Computed values

gas-phase reaction AsH2I → AsH + HI by ωB97M-V//PBE0-D3(BJ) (remark: not checked against measurements) → molar enthalpy of reaction, Δ_rH_m, at 298 K 192.9 kJ/mol, Gibbs energy change on reaction at 298 K and 1 bar 155 kJ/mol, Gibbs energy change on reaction at 500 K and 1 bar 130 kJ/mol, Gibbs energy change on reaction at 700 K and 1 bar 104 kJ/mol
gas-phase reaction Sn(hmds)2 + NH3 → Sn(NH2)(hmds) + SiMe3(NHSiMe3), hmds: bis(trimethylsilyl)amido by ωB97M-V//PBE0-D3(BJ) (remark: not checked against measurements) → molar enthalpy of reaction, Δ_rH_m, at 298 K 2.4 kJ/mol, Gibbs energy change on reaction at 298 K and 1 bar -23 kJ/mol, Gibbs energy change on reaction at 500 K and 1 bar -41 kJ/mol, Gibbs energy change on reaction at 700 K and 1 bar -59 kJ/mol
gas-phase reaction CH2C(NH2)NH2 → CH2C(NH)NH2 + H by optB88-vdW//PBE0-D3(BJ) → 298 K enthalpy of reaction 348.2 kJ/mol
gas-phase reaction YH3 + NH3 → YH2(NH2) + H2 by PBE0-D3(BJ) (remark: not checked against measurements) → molar enthalpy of reaction, Δ_rH_m, at 298 K -110.3 kJ/mol, entropy of reaction, ΔS_rxn (T = 298 K, P = 1 bar) -16 J/(mol K)
the gas-phase reaction MoO2Br2 + Si(OH)(OSiH3)3 → MoO(OSi(OSiH3)3)(OH)Br2, second reactant: a molecular model of a lone silanol; surface modeled: silica by PW6B95-D3(BJ)//ωB97X-D3(BJ) (remark: not checked against measurements) → H(products) − H(reactants) at 298 K -39.1 kJ/mol
gas-phase reaction Bi(OtBu)3 + NH3 → Bi(NH2)(OtBu)2 + tBuOH by ωB97M-V//PBE0-D3(BJ) (remark: not checked against measurements) → molar enthalpy of reaction, Δ_rH_m, at 298 K 36.3 kJ/mol, Gibbs energy change on reaction at 298 K and 1 bar 24 kJ/mol, Gibbs energy change on reaction at 500 K and 1 bar 13 kJ/mol, Gibbs energy change on reaction at 700 K and 1 bar 1 kJ/mol
gas-phase ligand exchange Cu(iPr-amd) + SiH2Cl2 → CuCl + SiH2ClN(C(CH3)(NCH(CH3)2))(CH(CH3)2), iPr-amd: N,N'-diisopropylacetamidinate by r2SCAN-D4//ωB97X-D3(BJ) (remark: not checked against measurements) → H(products) − H(reactants) at 298 K -35.8 kJ/mol
oxidative addition MoBr4(g) + H2(g) → MoH2Br4(g) by r2SCAN-D4//ωB97X-D3(BJ) (remark: the same calculation in ωB97M-V missed its lab check on transition metals' reaction enthalpies) → H(products) − H(reactants) at 298 K 124.4 kJ/mol
gas-phase reaction ZnMe(nBu) → ZnHMe + C4H8, C4H8: 1-butene by CCSD(T)//PBE0-D3(BJ) (remark: not checked against measurements) → molar enthalpy of reaction, Δ_rH_m, at 298 K 102.1 kJ/mol
gas-phase reaction ZrCp2Cl2 + H2O → ZrCpCl2(OH) + CpH by CCSD(T)//PBE0-D3(BJ) (remark: not checked against measurements) → molar enthalpy of reaction, Δ_rH_m, at 298 K 34.1 kJ/mol
gas-phase reaction H2O + Si(O)(OSiH3)2 → Si(OH)2(OSiH3)2, second reactant: a molecular model of a silanone, which is an Si=O; surface modeled: silica by CCSD(T)//ωB97X-D3(BJ) (remark: not checked against measurements) → H(products) − H(reactants) at 298 K -297.9 kJ/mol
the gas-phase reaction ZnCl(NEtMe) → ZnCl(NHMe) + C2H4 by ωB97M-V//PBE0-D3(BJ) (remark: not checked against measurements) → molar enthalpy of reaction, Δ_rH_m, at 298 K 82.7 kJ/mol, Gibbs energy change on reaction at 298 K and 1 bar 33 kJ/mol, Gibbs energy change on reaction at 500 K and 1 bar -2 kJ/mol, Gibbs energy change on reaction at 700 K and 1 bar -37 kJ/mol